Calculated properties

crystal; system; functional; remark; out-of-plane polarization in the film's middle as a share of the bulk's [%]
a shorted capacitor of wurtzite Ga0.67Sc0.33N (0001) between N-ended WN(0001) electrodes; 8 cation planes thick, ordered alloy with zigzag chains of the rarer cation, NiAs-type WN strained to fit the film, abrupt single-domain model; r²SCAN+rVV10; "not checked against measurements; an electrode reconstructed"; 98
metal–ferroelectric–metal stack (Pca2_1 Hf0.5Zr0.5O2 (001) film, NbN (001) electrodes, short-circuited); 8 cation layers, ordered alloy, rock-salt NbN strained to match the film, abrupt interfaces, single domain, polarization referenced to cubic fluorite; r²SCAN+rVV10; "not checked against measurements; the electrode is strained by up to 6.6%; the film became distorted at an interface"; 79
zero-bias junction of w-AlN(0001) with Nb-terminated NbN(111) on both sides; single-domain slab with 8 cation planes, NbN in the NaCl structure strained to fit it, atomically abrupt interfaces; r²SCAN+rVV10; "not checked against measurements; an electrode reconstructed"; 99
a shorted capacitor of wurtzite Al0.67Sc0.33N (0001) between SrO-ended SrMoO3(001) electrodes; 8 cation planes thick, ordered alloy with zigzag chains of the rarer cation, cubic perovskite SrMoO3 strained to fit the film, abrupt single-domain model; r²SCAN+rVV10; "not checked against measurements; an electrode reconstructed; carriers spilled into the film in r2SCAN+rVV10, so barriers and fields reflect a pinned band edge, not the interface"; 66